Task: estimate the AM05 result for Ni7Co (R-3m) (on the lattice of Fe7Co).
Answer: magnetic moment 0.72 Bohr magnetons per atom

Task: estimate the DFT-r2SCAN result for RuCo5Al4 (P4/mmm) (at 5 GPa).
Answer: magnetic moment 0.38 Bohr magnetons per atom